DFT results

r²SCAN gives Y2RhPd3Ge4 [P-4m2, No. 115] a Re εr at 633 nm wavelength of -5.3 and an ε2 at 633 nm of 14. r²SCAN gives Ca2MgRh2 [P4/mbm, No. 127] an unscreened Drude plasma frequency ħω_p of 3.20 eV, an energy of the lowest plasmon mode of 7.92 eV, a solar absorptance of an opaque sample of 47 %, a light transmittance τv of a 10 nm layer of 28 %, a width of the hyperbolic region of 0.00 eV and a ⟨ε2^inter⟩ (800–2500 nm) of 21. r²SCAN predicts that Sc4MgZnAl2 [R-3m] has a ρ × λ (worst axis) of 20.5 ×10⁻¹⁶ Ω m². r²SCAN gives Zn2GeS4 [I-42m, No. 121] a 3d orbital population per Zn atom (occupied states) of 10, a normalized first moment of the occupied Zn 3d projected density of states about the VBM of -5.99 eV, a 4s orbital population per Ge atom (occupied states) of 1.2, a normalized first moment of the occupied Ge 4s projected density of states about the VBM of -10.06 eV, a 4p orbital population per Ge atom (occupied states) of 2.2 and a 3p orbital population per S atom (occupied states) of 4.9.